crystal; symmetry; system; method; remark; result
TaNb3Co4P4; Pm, No. 6; at 9 GPa; optB88-vdW; -; mean density of states in a window of roughly ±0.4 eV centred on E_F 0.685 states/eV per atom
As2SeSBr2; Pm, No. 6; -; rVV10; -; softest optical mode frequency at q = 0 (negative if unstable) 16.55 1/cm
In3BP3As; P3m1; -; r2SCAN meta-GGA; -; mean density of states in a window of roughly ±0.2 eV centred on E_F 0.040 states/eV per atom
PtAg3; I4/mmm; -; r2SCAN meta-GGA; -; "a 4.088 Å; cell length c 7.966 Å; D_calc 12.94 g cm⁻³; average nearest-neighbour interatomic distance 2.854 Å; minimum distance from Pt to any other atom 2.854 Å"
HBr phase III; Cmc21, No. 36; -1.2% biaxial strain in the (001) plane; PBEsol+D3(BJ); -; computed direct gap E_g,dir 4.656 eV
Ba2MnN3; P-1; -; PBEsol+DMFT; -; computed E_gap 0.00 eV
InTiPt6; P4/mmm, No. 123; -; PET-MAD-S 1.6 (machine-learned potential); -; heat of formation -0.72 eV/atom
HfTi3Se8; C2/m, No. 12; at 1.5 GPa; GFN1-xTB (tight binding); doubtful: it relaxed to a cell whose proportions differ from the given one's by over 8%; mean density of states in a window of roughly ±0.4 eV centred on E_F 1.625 states/eV per atom